{"compound": "orthorhombic NaSe (sodium diselenide)", "space_group": "Cmce", "method": "GGA-PBEsol", "V/N [Å³ per atom]": 23.3}